Simulation summary

| compound | space group | case | theory | remark | result |
|---|---|---|---|---|---|
| MgHfPtZn | F-43m | - | LDA (VWN) | - | calculated energy band gap 0.00 eV |
| CdHgS2 | Pmc21 | - | HSE | - | calculated lowest direct bandgap 1.278 eV |
| Ba2SSe | R-3m | -2.4% uniaxial strain along [0001] | HSE | - | calculated lowest direct bandgap 3.130 eV; E_strain 2.958 meV per atom; applied uniaxial stress (σ > 0 for tension) -1.082 GPa |
| Al4Ir6TaV | I4/mmm | - | vdW-DF-C09 | - | mean density of states in a window of roughly ±0.4 eV centred on E_F 0.382 states/eV per atom |
| AsCd2P3Si2 | C2 | - | r²SCAN | - | volume 21.9 Å3/atom |
| Hg3S4Se2Zn3 | Cm | - | PET-MAD-S 1.6 (machine-learned potential) | - | compression modulus 59 GPa |
| In3Al3P5Bi | Cm | - | MS-PBEl | doubtful: it includes the strain energy of another functional's geometry | ΔE_f -0.30 eV atom⁻¹ |
| KCoO2 | P4/nmm | -1% biaxial strain in the (001) plane | B3LYP | not the ground state | calculated energy band gap 2.82 eV |